Relaxed structures from a DFT study of these cases:
- C on O's site with added H near the interface of amorphous Al2O3 on bixbyite In2O3(001)
- C on O's site near the interface of amorphous Al2O3 on bixbyite In2O3(001)

They can include metastable forms and reference structures, such as a clean host or a free molecule. Learned potentials proposed many of the starting structures, and made any amorphous part.

A periodic cell (Al44CHIn48O137, charge +3), relaxed in r2SCAN:
231
Lattice="10.1571 0 0 0 10.1571 0 0 0 26.5713" pbc="T T T"
O 6.728 4.162 0.045
O 8.805 6.344 0.023
O 2.205 4.528 0.106
O 3.936 9.347 0.287
In 0.267 4.934 1.003
In 2.642 7.731 0.983
In 0.245 9.817 1.072
In 8.007 2.728 1.193
In 2.782 2.779 1.176
In 5.356 5.425 1.246
In 7.689 7.751 1.245
In 5.261 0.501 1.311
O 9.355 1.245 2.067
O 1.256 6.418 2.11
O 6.349 9.088 2.141
O 4.295 3.977 2.186
O 4.033 6.764 2.32
O 1.756 9.146 2.403
O 3.684 1.312 2.539
O 8.859 4.17 2.478
O 6.811 6.309 2.508
O 9.136 8.679 2.495
O 6.551 1.729 2.566
O 1.436 3.639 2.576
In 2.72 5.219 3.323
In 7.868 0.133 3.354
In 10.062 2.697 3.688
In 0.531 7.741 3.669
In 5.549 7.733 3.69
In 4.97 2.651 3.767
In 2.699 0.139 4.003
In 7.845 5.21 4.058
O 4.036 8.709 4.745
O 8.807 1.28 4.85
O 1.403 1.708 4.816
O 6.501 3.656 4.803
O 9.144 6.801 4.785
O 6.827 9.177 4.843
O 3.707 4.111 4.878
O 1.77 6.338 4.857
O 6.368 6.417 5.22
O 1.292 9.104 5.203
O 4.145 1.314 5.264
O 9.263 4.021 5.25
In 0.198 0.488 6.226
In 2.736 2.683 6.23
In 7.829 2.685 6.23
In 5.271 4.879 6.233
In 0.196 5.574 6.221
In 2.712 7.763 6.213
In 7.795 7.764 6.206
In 5.268 9.949 6.211
O 6.385 1.343 7.168
O 1.308 4.028 7.195
O 4.137 6.42 7.156
O 9.222 9.108 7.16
O 6.839 4.103 7.543
O 8.77 6.343 7.536
O 3.679 9.194 7.541
O 1.762 1.265 7.58
O 9.16 1.712 7.636
O 1.373 6.808 7.629
O 6.451 8.733 7.613
O 4.07 3.637 7.658
In 7.795 0.147 8.395
In 2.712 5.216 8.398
In 4.899 7.774 8.727
In 9.986 7.776 8.738
In 0.54 2.686 8.763
In 5.607 2.658 8.758
In 2.722 0.154 9.108
In 7.813 5.22 9.07
O 6.448 6.789 9.805
O 6.825 1.243 9.944
O 9.153 3.65 9.861
O 3.649 6.367 9.891
O 1.348 8.761 9.885
O 8.767 9.198 9.928
O 4.053 1.714 9.954
O 1.759 4.11 9.992
O 6.4 4.008 10.281
O 9.234 6.422 10.309
O 4.122 9.122 10.331
O 1.288 1.35 10.365
In 5.235 5.525 11.159
In 2.659 7.791 11.249
In 7.785 7.764 11.236
In 5.235 0.496 11.324
In 7.828 2.682 11.264
In 0.185 4.876 11.283
In 0.144 9.996 11.31
In 2.703 2.656 11.357
O 4.154 4.003 12.205
O 6.364 9.087 12.225
O 9.211 1.373 12.376
O 1.219 6.436 12.357
O 6.817 6.274 12.528
O 3.978 6.747 12.519
O 6.455 1.773 12.644
O 8.816 4.111 12.622
O 9.106 8.794 12.665
O 1.743 9.195 12.701
O 1.427 3.648 12.803
O 3.666 1.321 12.916
In 7.686 0.128 13.438
In 2.727 5.27 13.415
In 5.506 7.545 13.638
In 5.005 2.837 13.804
In 0.444 7.779 13.827
In 10.003 2.74 13.901
In 8.001 5.338 14.126
In 2.561 0.156 14.307
O 8.873 7.124 14.806
O 4.172 4.635 14.87
O 6.789 3.699 14.995
O 0.993 1.434 15.108
O 6.648 9.142 15.08
O 8.607 1.111 15.186
O 2.114 6.34 15.243
C 5.049 8.929 15.164
O 5.73 1.542 15.331
O 6.423 6.358 15.301
O 9.393 4.174 15.364
O 1.198 8.946 15.482
Al 7.294 2.148 15.799
Al 7.736 7.962 15.916
H 4.941 8.172 15.955
Al 10.069 0.161 16.111
Al 5.931 4.837 16.096
Al 4.786 0.408 16.204
O 3.216 1.138 16.262
Al 3.124 5.042 16.312
O 1.693 3.932 16.383
Al 0.108 4.801 16.744
Al 1.67 7.37 16.691
Al 1.827 2.134 16.763
O 9.03 8.997 16.828
O 4.634 4.147 17.166
O 0.143 6.522 17.218
O 7.378 4.955 17.354
O 0.535 1.107 17.547
O 6.908 7.724 17.456
O 7.371 2.171 17.573
O 3.018 6.308 17.603
O 5.581 10.147 17.667
O 1.343 8.562 18.037
O 9.782 3.995 18.344
Al 9.734 8.113 18.303
Al 7.983 3.623 18.406
Al 7.306 6.339 18.42
O 2.389 2.824 18.5
Al 4.113 3.291 18.6
Al 5.787 8.56 18.566
Al 6.572 0.967 18.761
O 4.108 8.282 18.989
Al 0.656 0.71 19.284
Al 3.768 6.46 19.321
O 5.83 6.547 19.323
Al 2.48 8.764 19.347
O 5.012 1.946 19.436
O 8.666 6.935 19.436
Al 1.047 3.584 19.462
O 9.648 9.518 19.61
O 6.896 4.034 19.734
O 4.129 4.624 19.727
O 6.777 9.507 19.657
O 2.361 0.304 19.79
O 7.717 1.529 20.078
O 0.233 2.185 20.218
O 2.15 7.247 20.173
O 1.734 4.706 20.634
Al 5.813 5.321 20.662
Al 8.193 9.869 20.693
Al 3.876 1.035 20.768
Al 6.415 2.612 20.888
Al 8.407 6.788 21.247
O 4.295 6.333 21.272
O 3.027 2.444 21.545
Al 3.526 4.248 21.479
Al 1.471 6.277 21.49
Al 9.195 2.296 21.589
O 5.505 1.211 21.714
O 5.348 3.929 21.799
O 7.854 8.396 21.818
O 3.672 9.493 21.78
O 7.092 5.782 21.852
O 9.891 6.125 21.976
O 9.082 0.566 22.064
O 7.707 3.055 22.058
Al 3.893 7.742 22.209
O 0.08 3.375 22.638
O 2.258 7.314 22.782
Al 1.791 2.809 22.884
O 1.422 0.929 22.972
O 2.668 4.527 23.029
Al 6.759 4.17 23.08
Al 2.88 10.155 23.201
Al 10.089 0.064 23.415
Al 5.694 1.136 23.437
Al 9.76 4.961 23.404
Al 6.962 8.312 23.361
O 5.204 7.812 23.5
O 0.006 8.55 23.966
O 6.88 10.014 24.019
O 4.094 0.869 24.136
O 6.225 2.661 24.11
O 8.153 4.736 24.16
O 5.453 5.171 24.319
O 0.748 5.799 24.526
O 7.814 7.296 24.505
Al 1.656 7.635 24.502
O 2.507 9.244 24.619
O 1.72 2.998 24.663
O 9.474 1.037 24.825
Al 2.365 4.79 24.885
Al 4.829 6.797 24.927
O 4.541 4.366 25.212
O 3.12 6.657 25.287
Al 7.89 0.405 25.396
Al 9.358 7.771 25.414
Al 7.452 5.689 25.516
Al 0.507 2.17 25.597
Al 3.244 0.378 25.738
Al 5.675 2.897 25.754
O 6 6.753 26.287
O 0.858 8.022 26.296
O 8.541 9.182 26.34
O 6.875 1.431 26.397
O 1.636 1.078 26.542
O 4.299 1.917 26.464
O 9.678 3.245 26.532

A periodic cell (Al44CHIn48O137, charge +3), relaxed in r2SCAN:
231
Lattice="10.1571 0 0 0 10.1571 0 0 0 26.5713" pbc="T T T"
O 6.693 4.14 0.056
O 2.26 4.541 0.155
O 3.922 9.359 0.305
In 0.189 4.961 1.017
In 2.653 7.742 0.961
In 0.221 9.796 1.069
In 2.775 2.725 1.208
In 7.962 2.724 1.16
In 5.311 5.417 1.2
In 7.633 7.723 1.19
In 5.289 0.507 1.28
O 9.334 1.242 2.051
O 1.232 6.409 2.087
O 6.34 9.082 2.135
O 4.269 3.969 2.197
O 4.005 6.758 2.308
O 1.735 9.133 2.399
O 3.693 1.288 2.542
O 1.404 3.638 2.544
O 8.825 4.168 2.462
O 6.772 6.298 2.499
O 9.102 8.653 2.469
O 6.541 1.733 2.584
In 7.853 0.121 3.331
In 2.704 5.217 3.298
In 0.504 7.743 3.648
In 10.025 2.692 3.66
In 5.529 7.734 3.665
In 4.96 2.651 3.764
In 2.681 0.137 3.99
In 7.812 5.222 4.039
O 4.019 8.71 4.732
O 8.781 1.284 4.834
O 1.383 1.722 4.784
O 6.474 3.676 4.805
O 1.75 6.346 4.832
O 9.121 6.806 4.776
O 6.804 9.187 4.834
O 3.684 4.127 4.875
O 9.24 4.03 5.228
O 6.341 6.433 5.218
O 1.267 9.111 5.189
O 4.118 1.327 5.262
In 0.174 0.503 6.197
In 2.712 2.705 6.211
In 7.804 2.703 6.207
In 5.243 4.902 6.223
In 0.174 5.584 6.199
In 2.691 7.773 6.191
In 7.77 7.781 6.19
In 5.249 9.964 6.19
O 9.195 9.129 7.138
O 6.355 1.372 7.156
O 1.29 4.053 7.181
O 4.118 6.444 7.177
O 1.729 1.29 7.543
O 6.822 4.13 7.539
O 8.748 6.362 7.528
O 3.656 9.21 7.513
O 9.131 1.738 7.615
O 1.354 6.817 7.607
O 6.426 8.755 7.605
O 4.044 3.674 7.651
In 7.762 0.182 8.363
In 2.701 5.257 8.402
In 0.503 2.726 8.724
In 5.598 2.718 8.746
In 4.871 7.81 8.721
In 9.963 7.793 8.709
In 2.689 0.173 9.06
In 7.784 5.257 9.064
O 6.42 6.836 9.808
O 1.335 8.768 9.826
O 6.817 1.302 9.933
O 4.033 1.75 9.892
O 9.13 3.683 9.861
O 8.721 9.23 9.887
O 1.719 4.173 9.966
O 3.64 6.396 9.956
O 1.259 1.39 10.3
O 6.38 4.082 10.299
O 9.201 6.463 10.308
O 4.094 9.169 10.295
In 5.263 5.638 11.242
In 7.72 7.817 11.216
In 0.1 10.03 11.209
In 5.214 0.556 11.274
In 2.682 2.716 11.257
In 7.802 2.739 11.266
In 0.133 4.916 11.278
In 2.675 7.837 11.257
O 4.157 4.062 12.152
O 6.277 9.159 12.209
O 9.225 1.41 12.38
O 1.21 6.45 12.401
O 1.648 9.232 12.539
O 6.442 1.83 12.641
O 6.798 6.409 12.598
O 9.061 8.802 12.571
O 1.364 3.654 12.717
O 8.761 4.16 12.651
O 3.993 6.881 12.697
O 3.622 1.414 12.787
In 2.723 5.237 13.288
In 7.714 0.162 13.365
In 4.953 2.839 13.791
In 0.344 7.859 13.769
In 9.989 2.804 13.93
In 5.555 7.768 13.872
In 2.411 0.249 14.086
In 7.902 5.375 14.143
O 3.798 4.395 14.825
O 8.93 7.051 14.914
H 2.911 7.38 14.894
O 6.984 9.041 14.85
C 4.126 9.28 15.014
O 6.703 3.588 15.072
O 8.675 1.218 15.195
O 5.649 1.318 15.223
O 1.193 1.676 15.208
O 2.188 6.815 15.223
O 0.918 9.278 15.211
O 6.151 6.183 15.262
O 9.348 4.227 15.372
Al 7.195 2.008 15.783
Al 7.979 8.152 15.95
Al 10.082 0.323 16.112
Al 6.091 4.769 16.265
Al 4.606 0.506 16.37
Al 3.233 4.839 16.423
O 1.619 4.098 16.477
Al 10.135 4.797 16.82
O 3.507 1.727 16.942
Al 1.822 2.291 16.889
O 9.112 9.136 16.939
Al 1.73 7.191 16.956
O 4.717 4.136 17.189
O 0.148 6.51 17.284
O 7.513 4.91 17.396
O 7.028 7.668 17.358
O 0.558 1.181 17.592
O 7.284 2.11 17.553
O 3.058 6.187 17.613
O 5.622 10.03 17.604
O 1.433 8.589 17.98
O 9.736 3.989 18.43
Al 7.455 6.348 18.404
Al 9.788 8.231 18.375
Al 4.054 3.086 18.513
Al 7.98 3.495 18.46
Al 5.849 8.449 18.501
O 2.263 2.976 18.625
Al 6.534 0.881 18.765
O 4.148 8.206 18.934
O 5.925 6.503 19.238
Al 0.709 0.798 19.337
Al 3.805 6.388 19.341
Al 2.557 8.787 19.341
O 5.002 1.836 19.448
O 8.751 7.008 19.451
Al 0.986 3.67 19.596
O 6.837 9.421 19.601
O 6.896 3.953 19.737
O 4.167 4.532 19.684
O 9.735 9.571 19.659
O 2.407 0.322 19.774
O 7.691 1.483 20.047
O 2.137 7.262 20.109
O 0.214 2.223 20.296
Al 5.862 5.264 20.599
O 1.773 4.759 20.73
Al 8.209 9.888 20.697
Al 3.921 1.017 20.803
Al 6.449 2.576 20.924
O 4.342 6.347 21.188
Al 8.441 6.828 21.265
Al 3.575 4.208 21.471
Al 1.482 6.357 21.475
O 3.054 2.418 21.552
Al 9.264 2.305 21.723
O 5.541 1.193 21.754
O 5.392 3.928 21.794
O 7.159 5.755 21.756
O 7.857 8.423 21.823
O 3.687 9.478 21.755
O 9.928 6.167 21.985
O 9.101 0.564 22.091
O 7.734 3.018 22.101
Al 3.961 7.727 22.201
O 0.175 3.395 22.677
O 2.316 7.315 22.757
Al 1.883 2.795 22.946
O 1.444 0.923 22.978
Al 6.803 4.219 23.096
O 2.832 4.449 23.092
Al 2.895 10.126 23.197
Al 10.118 0.045 23.437
Al 9.853 4.982 23.414
Al 6.959 8.342 23.372
Al 5.699 1.167 23.488
O 5.214 7.821 23.495
O 0.044 8.526 23.954
O 6.888 10.039 24.032
O 4.085 0.865 24.129
O 6.138 2.725 24.146
O 8.281 4.713 24.143
O 5.871 5.333 24.274
O 0.854 5.792 24.516
O 7.852 7.319 24.47
Al 1.698 7.617 24.505
O 2.501 9.247 24.623
O 1.757 2.99 24.719
O 9.489 1.034 24.833
Al 2.47 4.781 24.904
Al 4.888 6.686 24.904
O 3.16 6.698 25.27
Al 7.902 0.394 25.416
Al 7.413 5.693 25.405
Al 9.376 7.759 25.408
Al 0.517 2.165 25.613
O 4.271 4.46 25.618
Al 3.239 0.374 25.743
Al 5.5 3.052 25.741
O 6.018 6.807 26.318
O 0.87 8.001 26.289
O 8.566 9.162 26.329
O 6.888 1.371 26.434
O 4.277 1.891 26.464
O 9.705 3.258 26.547
O 1.625 1.065 26.564
O 8.794 6.322 26.551

A periodic cell (Al44CHIn48O137, charge +3), relaxed in r2SCAN:
231
Lattice="10.1571 0 0 0 10.1571 0 0 0 26.5713" pbc="T T T"
O 6.739 4.165 0.041
O 8.815 6.34 0.017
O 2.228 4.535 0.109
O 3.948 9.353 0.286
In 0.283 4.943 0.988
In 2.656 7.736 0.976
In 0.256 9.816 1.068
In 8.019 2.737 1.181
In 2.793 2.781 1.17
In 5.361 5.428 1.235
In 7.696 7.751 1.236
In 5.272 0.51 1.302
O 9.362 1.249 2.057
O 1.265 6.423 2.11
O 6.358 9.094 2.132
O 4.303 3.985 2.185
O 4.042 6.771 2.316
O 1.767 9.149 2.403
O 3.696 1.318 2.535
O 8.868 4.179 2.469
O 6.813 6.315 2.504
O 9.142 8.682 2.491
O 6.56 1.739 2.56
O 1.447 3.646 2.569
In 7.875 0.14 3.34
In 2.726 5.229 3.314
In 10.067 2.707 3.673
In 0.539 7.749 3.664
In 5.549 7.745 3.677
In 4.978 2.662 3.761
In 2.702 0.149 3.997
In 7.849 5.221 4.047
O 4.038 8.713 4.747
O 8.808 1.292 4.836
O 1.407 1.72 4.799
O 6.502 3.676 4.796
O 9.148 6.809 4.78
O 6.826 9.191 4.832
O 3.716 4.133 4.876
O 1.782 6.351 4.86
O 9.269 4.033 5.241
O 6.36 6.433 5.219
O 1.296 9.113 5.201
O 4.146 1.332 5.26
In 0.197 0.501 6.207
In 2.736 2.708 6.217
In 7.829 2.699 6.208
In 5.266 4.905 6.234
In 0.206 5.584 6.212
In 2.712 7.776 6.221
In 7.792 7.78 6.192
In 5.267 9.96 6.198
O 6.382 1.361 7.15
O 9.215 9.122 7.142
O 1.318 4.051 7.189
O 4.14 6.441 7.222
O 1.755 1.288 7.545
O 6.842 4.119 7.529
O 8.77 6.353 7.522
O 3.681 9.211 7.533
O 9.152 1.729 7.618
O 1.379 6.813 7.642
O 6.445 8.747 7.607
O 4.068 3.675 7.656
In 7.784 0.17 8.373
In 2.724 5.249 8.431
In 0.527 2.714 8.73
In 5.615 2.682 8.735
In 9.958 7.78 8.723
In 4.898 7.817 8.751
In 2.708 0.183 9.075
In 7.817 5.231 9.052
O 6.443 6.804 9.797
O 1.327 8.78 9.815
O 6.824 1.269 9.936
O 4.049 1.745 9.888
O 9.143 3.655 9.857
O 8.725 9.206 9.898
O 1.728 4.164 9.969
O 3.677 6.386 10.037
O 1.273 1.378 10.31
O 6.412 4.03 10.267
O 9.196 6.437 10.313
O 4.087 9.149 10.323
In 5.32 5.549 11.198
In 2.612 7.822 11.216
In 7.72 7.796 11.242
In 0.103 10.021 11.227
In 5.217 0.545 11.305
In 2.699 2.722 11.271
In 7.817 2.702 11.272
In 0.121 4.876 11.29
O 4.12 4.145 12.162
O 6.305 9.152 12.231
O 1.223 6.419 12.34
O 9.23 1.389 12.375
O 6.447 1.827 12.65
O 8.735 4.137 12.648
O 6.703 6.399 12.595
O 9.092 8.764 12.581
O 1.629 9.2 12.579
O 3.642 1.414 12.739
O 1.322 3.599 12.723
O 3.812 7.068 12.939
In 7.746 0.152 13.38
In 2.625 5.173 13.4
H 3.323 7.486 13.673
In 4.946 2.8 13.826
In 0.363 7.768 13.776
In 9.989 2.74 13.979
In 5.655 7.818 13.993
In 2.53 0.16 14.085
In 7.87 5.315 14.16
O 3.757 4.222 14.818
O 8.915 7 14.874
O 7.117 9.047 14.887
C 4.194 9.272 15.02
O 6.687 3.538 15.106
O 5.675 1.23 15.229
O 8.73 1.19 15.2
O 1.218 1.466 15.187
O 6.133 6.132 15.231
O 2.211 6.405 15.224
O 9.345 4.202 15.364
O 1.095 8.931 15.419
Al 7.216 1.951 15.79
Al 8.057 8.117 15.987
Al 0.039 0.205 16.144
Al 6.035 4.749 16.273
Al 3.081 5.014 16.3
Al 4.628 0.443 16.411
O 1.585 3.999 16.46
Al 1.645 7.354 16.675
Al 0.009 4.819 16.793
Al 1.863 2.255 16.892
O 3.558 1.716 16.952
O 9.156 9.116 16.97
O 4.609 4.255 17.155
O 0.093 6.559 17.233
O 7.476 4.889 17.381
O 7.056 7.637 17.355
O 0.602 1.147 17.588
O 7.276 2.071 17.557
O 2.862 6.236 17.633
O 5.589 9.958 17.678
O 1.441 8.591 17.992
Al 4.043 3.119 18.44
Al 7.963 3.486 18.435
O 9.718 4.001 18.409
Al 7.539 6.328 18.395
Al 9.852 8.171 18.405
O 2.265 2.939 18.633
Al 5.864 8.35 18.582
Al 6.534 0.838 18.775
O 4.144 8.096 19.004
Al 0.732 0.776 19.333
Al 3.528 6.325 19.334
Al 2.565 8.766 19.326
O 5.011 1.876 19.433
O 6.114 6.578 19.357
Al 0.97 3.662 19.549
O 8.824 6.965 19.479
O 4.15 4.552 19.646
O 6.856 9.398 19.627
O 6.886 3.963 19.72
O 9.758 9.556 19.675
O 2.437 0.308 19.771
O 7.699 1.474 20.044
O 2.054 7.299 20.174
O 0.221 2.213 20.284
Al 5.827 5.285 20.567
O 1.75 4.785 20.663
Al 8.232 9.861 20.689
Al 3.903 1.04 20.767
Al 6.418 2.575 20.866
O 4.258 6.293 21.183
Al 8.392 6.779 21.257
Al 3.55 4.237 21.447
O 3.036 2.434 21.547
Al 1.432 6.334 21.52
O 5.523 1.184 21.719
Al 9.226 2.291 21.671
O 5.358 3.915 21.768
O 7.086 5.744 21.835
O 7.875 8.391 21.831
O 3.689 9.463 21.767
O 7.716 3.032 22.044
O 9.874 6.126 22.016
O 9.082 0.559 22.095
Al 3.923 7.708 22.166
O 0.113 3.374 22.691
O 2.294 7.303 22.791
Al 1.841 2.8 22.907
O 1.444 0.911 22.971
Al 6.763 4.181 23.037
O 2.725 4.491 23.043
Al 2.901 10.125 23.191
Al 10.114 0.047 23.423
Al 5.707 1.135 23.439
Al 9.773 4.96 23.432
Al 6.974 8.314 23.36
O 5.222 7.784 23.466
O 0.029 8.531 23.967
O 6.884 10.008 24.031
O 4.105 0.854 24.128
O 6.23 2.667 24.098
O 8.155 4.729 24.154
O 5.457 5.173 24.317
O 0.782 5.787 24.535
O 7.824 7.295 24.504
Al 1.679 7.624 24.514
O 2.516 9.238 24.625
O 1.765 2.973 24.687
O 9.495 1.026 24.831
Al 2.408 4.772 24.883
Al 4.844 6.801 24.917
O 4.552 4.372 25.221
O 3.141 6.665 25.302
Al 7.904 0.404 25.395
Al 9.369 7.768 25.413
Al 7.458 5.686 25.506
Al 0.526 2.163 25.599
Al 3.253 0.379 25.731
Al 5.688 2.901 25.742
O 6.012 6.758 26.282
O 0.867 8.017 26.301
O 8.553 9.179 26.338
O 6.892 1.436 26.392
O 4.312 1.921 26.457
O 9.696 3.249 26.523
O 1.647 1.071 26.552

A periodic cell (Al44CHIn48O137, charge +4, net moment 1 μB), relaxed in r2SCAN:
231
Lattice="10.1571 0 0 0 10.1571 0 0 0 26.5713" pbc="T T T"
O 6.718 4.15 0.064
O 2.142 4.566 0.18
O 3.912 9.358 0.315
In 0.195 4.968 1.011
In 2.645 7.743 0.983
In 0.226 9.819 1.075
In 7.966 2.736 1.172
In 2.764 2.781 1.185
In 5.313 5.417 1.178
In 7.638 7.732 1.188
In 5.269 0.509 1.294
O 9.33 1.246 2.072
O 1.225 6.428 2.117
O 6.338 9.089 2.136
O 4.269 3.987 2.198
O 4.008 6.76 2.311
O 1.73 9.149 2.411
O 3.675 1.311 2.542
O 8.83 4.171 2.478
O 6.77 6.302 2.497
O 9.1 8.662 2.472
O 6.535 1.732 2.583
O 1.417 3.632 2.596
In 7.848 0.124 3.323
In 2.694 5.223 3.293
In 0.497 7.747 3.646
In 5.522 7.727 3.648
In 4.947 2.655 3.748
In 10.028 2.694 3.66
In 2.675 0.144 3.982
In 7.805 5.217 4.027
O 4.019 8.708 4.739
O 8.773 1.273 4.846
O 1.371 1.707 4.808
O 6.464 3.667 4.803
O 9.117 6.802 4.778
O 6.802 9.184 4.835
O 3.676 4.126 4.884
O 1.749 6.338 4.852
O 9.228 4.022 5.242
O 6.331 6.428 5.219
O 1.267 9.104 5.201
O 4.116 1.325 5.268
In 0.167 0.493 6.188
In 2.703 2.697 6.194
In 7.797 2.689 6.188
In 5.235 4.89 6.204
In 0.171 5.577 6.177
In 2.687 7.765 6.178
In 7.763 7.772 6.168
In 5.244 9.95 6.169
O 9.19 9.119 7.143
O 6.349 1.348 7.161
O 1.277 4.044 7.184
O 4.112 6.427 7.183
O 6.801 4.103 7.531
O 8.745 6.357 7.521
O 3.654 9.198 7.532
O 1.726 1.282 7.561
O 9.116 1.723 7.627
O 1.354 6.814 7.618
O 6.425 8.739 7.607
O 4.026 3.652 7.665
In 7.759 0.16 8.346
In 2.683 5.24 8.373
In 0.498 2.709 8.705
In 5.574 2.665 8.709
In 4.865 7.796 8.696
In 9.961 7.789 8.68
In 7.779 5.233 9.017
In 2.691 0.164 9.058
O 9.121 3.675 9.843
O 6.403 6.804 9.799
O 4.032 1.717 9.941
O 1.32 8.766 9.851
O 8.722 9.22 9.898
O 6.794 1.237 9.951
O 1.723 4.155 9.972
O 3.605 6.385 9.95
O 1.255 1.378 10.319
O 6.359 4.021 10.254
O 9.196 6.457 10.289
O 4.101 9.133 10.332
In 5.204 5.538 11.114
In 7.776 2.713 11.21
In 0.135 4.916 11.228
In 2.631 7.831 11.247
In 7.74 7.789 11.172
In 0.108 10.019 11.21
In 5.207 0.502 11.292
In 2.672 2.689 11.264
O 4.13 4.044 12.178
O 9.201 1.422 12.343
O 6.301 9.084 12.304
O 1.158 6.445 12.428
O 6.797 6.268 12.491
O 6.408 1.794 12.643
O 8.734 4.164 12.591
O 9.043 8.82 12.59
O 1.692 9.251 12.614
O 1.356 3.64 12.712
O 3.89 6.834 12.675
O 3.581 1.391 12.91
In 7.718 0.189 13.323
In 2.658 5.208 13.319
In 5.554 7.47 13.645
In 4.939 2.848 13.801
In 9.907 2.859 13.839
In 0.359 7.894 13.797
In 7.932 5.366 14.115
In 2.242 0.43 14.181
O 8.786 7.185 14.807
O 3.841 4.482 14.851
O 6.745 3.648 15.035
H 2.896 7.38 14.951
O 6.673 9.104 15.106
O 8.497 1.085 15.172
O 0.868 1.741 15.183
O 2.127 6.865 15.234
C 5.329 8.996 15.205
O 0.872 9.341 15.22
O 5.599 1.498 15.34
O 9.352 4.282 15.322
O 6.232 6.214 15.266
Al 7.175 2.078 15.799
Al 7.903 8.082 16.022
Al 9.963 0.322 16.114
O 3.074 1.082 16.228
Al 4.651 0.41 16.271
Al 6.112 4.777 16.264
O 1.62 4.027 16.424
Al 3.226 4.773 16.468
Al 1.757 2.192 16.789
Al 10.144 4.761 16.796
O 9.04 9.106 16.94
Al 1.718 7.148 16.995
O 4.731 4.026 17.178
O 0.122 6.474 17.214
O 7.513 4.915 17.417
O 6.969 7.652 17.417
O 0.497 1.163 17.593
O 7.315 2.14 17.555
O 3.051 6.13 17.632
O 5.556 10.086 17.648
O 1.387 8.549 18.002
O 9.789 3.95 18.397
Al 9.752 8.239 18.395
O 2.423 2.889 18.474
Al 8.013 3.487 18.513
Al 7.43 6.329 18.468
Al 5.827 8.478 18.559
Al 4.168 3.255 18.687
Al 6.531 0.934 18.77
O 4.118 8.223 18.909
Al 0.689 0.777 19.338
O 5.911 6.554 19.299
O 4.991 1.863 19.422
Al 3.797 6.443 19.403
O 8.758 7.014 19.449
Al 2.532 8.793 19.35
Al 1.097 3.623 19.524
O 6.828 9.485 19.611
O 6.882 4.012 19.736
O 9.707 9.578 19.657
O 2.394 0.329 19.756
O 4.192 4.626 19.751
O 7.711 1.56 20.014
O 2.159 7.251 20.112
O 0.277 2.233 20.27
O 1.818 4.748 20.66
Al 5.888 5.348 20.686
Al 8.208 9.928 20.718
Al 3.938 1.032 20.816
Al 6.502 2.635 20.963
O 4.365 6.405 21.238
Al 8.493 6.862 21.291
O 3.084 2.453 21.536
Al 3.614 4.231 21.54
Al 1.527 6.329 21.492
O 5.576 1.236 21.735
Al 9.326 2.353 21.725
O 5.427 3.968 21.82
O 7.21 5.805 21.775
O 7.881 8.459 21.818
O 3.701 9.519 21.75
O 9.973 6.173 21.979
O 9.126 0.611 22.069
O 7.795 3.077 22.094
Al 3.976 7.777 22.253
O 0.223 3.435 22.662
O 2.328 7.345 22.75
O 1.458 0.952 22.96
Al 1.905 2.818 22.968
O 2.819 4.487 23.098
Al 6.852 4.241 23.153
Al 2.901 10.155 23.205
Al 10.128 0.073 23.436
Al 9.892 5.008 23.435
Al 6.989 8.364 23.383
Al 5.717 1.182 23.485
O 5.241 7.872 23.513
O 0.064 8.559 23.95
O 6.915 10.065 24.018
O 4.096 0.9 24.117
O 6.185 2.731 24.138
O 8.333 4.724 24.165
O 5.929 5.373 24.269
O 0.879 5.836 24.515
O 7.888 7.343 24.467
Al 1.721 7.622 24.511
O 2.534 9.254 24.615
O 1.768 3.004 24.729
O 9.494 1.066 24.812
Al 4.933 6.699 24.898
Al 2.494 4.802 24.979
O 3.201 6.679 25.253
Al 7.915 0.427 25.416
Al 7.438 5.713 25.407
Al 9.401 7.786 25.412
Al 0.516 2.188 25.626
O 4.31 4.389 25.619
Al 3.242 0.386 25.757
Al 5.558 3.013 25.758
O 6.042 6.828 26.325
O 0.895 8.019 26.284
O 8.583 9.196 26.33
O 6.869 1.403 26.415
O 4.276 1.883 26.471
O 1.62 1.069 26.558
O 9.677 3.242 26.561
O 8.812 6.349 26.555
